compound & space group & functional & specific heat capacity at constant volume c$_{V}$ (T = 298 K) [J/(g K)] \\
\hline
Ta3N5 & Cmcm & DFT-r2SCAN & 0.234 \\
Sr$_{6}$YRh(BO$_{3}$)$_{6}$ & No. 148 & DFT-r2SCAN & 0.504 \\
BaLu$_{2}$O$_{4}$ & No. 63 & DFT-r2SCAN & 0.268 \\
clinoenstatite (MgSiO$_{3}$) & No. 14 & DFT-r2SCAN & 0.797 \\
ordered Mg$_{0.2}$Cd$_{0.8}$S & No. 82 & r2SCAN+rVV10 & 0.360 \\
CuAsOSe & No. 4 & DFT-r2SCAN & 0.377 \\
RbGa$_{3}$ & No. 119 & DFT-r2SCAN & 0.327 \\
Ba5Os3O15Cl & P63cm & DFT-r2SCAN & 0.308 \\
BN & No. 216 & DFT-r2SCAN & 0.634 \\
mullite-type YMn2O5 & - & r2SCAN+U & 0.525 \\
C$_{2}$H$_{10}$CdCl$_{4}$N$_{2}$ & No. 14 & r2SCAN+rVV10 & 0.687 \\
LaTaO$_{4}$ & No. 15 & DFT-r2SCAN & 0.303 \\
Al$_{2}$VCl$_{8}$ & No. 15 & r2SCAN+U+rVV10 & 0.626 \\
Ca$_{5}$MnSe$_{6}$ & No. 12 & r2SCAN+rVV10 & 0.391 \\
CrO3 & Ama2 & r2SCAN+rVV10 & 0.696 \\
CuScS$_{2}$ & No. 12 & DFT-r2SCAN & 0.525 \\
Cu$_{2}$ZnSiTe$_{2}$Se$_{2}$ & No. 42 & DFT-r2SCAN & 0.296 \\
NpOCl$_{4}$ & No. 87 & r2SCAN+rVV10 & 0.346 \\
ordered ZrSe$_{1.5}$S$_{1.5}$ & No. 6 & r2SCAN+rVV10 & 0.354 \\
Sr$_{3}$In$_{2}$As$_{4}$ & No. 58 & r2SCAN+rVV10 & 0.273 \\
O3-KCrS$_{2}$ & - & DFT-r2SCAN & 0.583 \\
YZr$_{5}$O$_{12}$ & No. 1 & DFT-r2SCAN & 0.468 \\
CuInAl$_{4}$Se$_{8}$ & No. 5 & DFT-r2SCAN & 0.348 \\
Mg(H$_{2}$SO$_{4}$)$_{2}$(HSO$_{4}$)$_{2}$ & No. 14 & r2SCAN+rVV10 & 0.848 \\
BaAl2Ti2O8 & P-3 & DFT-r2SCAN & 0.555 \\
NiTi$_{2}$O$_{5}$ & No. 15 & r2SCAN+U & 0.633 \\
Zn$_{2}$PtO$_{4}$ & No. 74 & DFT-r2SCAN & 0.343 \\
CsFeI$_{3}$ & No. 15 & r2SCAN+U+rVV10 & 0.216 \\
BaLaBS$_{4}$ & No. 11 & DFT-r2SCAN & 0.365 \\
stannite Cu$_{2}$FeSnS$_{4}$ & - & DFT-r2SCAN & 0.423 \\
LiZnP & No. 216 & DFT-r2SCAN & 0.628 \\
ZrGeTe$_{4}$ & No. 36 & r2SCAN+rVV10 & 0.214 \\